First-principles data

r²SCAN-D4/SMD//B3LYP-D4 gives the aqueous cleavage of the Si-N bond of SiF3-NHSiH3 (a cluster model of silicon nitride) by OH⁻ with N(CH3)4⁺ (3 further explicit waters, etchant at 1 mol/L, its parts already together, associative path) (remark: this method missed its lab check) a Gibbs energy of the product complex relative to the separated reactants (25 °C) of -99.7 kJ/mol.
LC-ωPBE-D3(BJ)/SMD//B3LYP-D4 predicts that the aqueous cleavage of the In-N bond of [In(OH)3-NH2]⁻ (a cluster model of InN in an alkali) by HF2⁻ (3 further explicit waters, etchant at 1 mol/L, a path on which the metal first binds the new group) (remark: this method missed its lab check; continuum solvation is poor at so high a charge; includes the metal's uptake of water; the metal may hold too few waters) has a Gibbs energy of the product complex relative to the separated reactants (25 °C) of -52.9 kJ/mol.
ωB97M-V/C-PCM//B3LYP-D4 predicts that the aqueous cleavage of the Si-F bond of Si(OSiH3)2(OH)-F (a cluster model of fluorinated SiO2) by water (pure water, 3 explicit water molecules added, via the associative pathway) (remark: this method missed its lab check) has a Gibbs energy of the product complex relative to the separated reactants (25 °C) of 36.2 kJ/mol.
r²SCAN-D4/SMD//B3LYP-D4 predicts that aqueous-phase rupture of the Si–Ge linkage in Si(GeH3)(OH)2-GeH3, a cluster mimicking SiGe, by OH⁻ in the presence of N(CH3)4⁺ (associative mechanism, 3 additional explicit waters, preformed etchant complex at 1 mol/L) (remark: this method missed its lab check) has a Gibbs energy of the product complex relative to the separated reactants (25 °C) of -114.2 kJ/mol.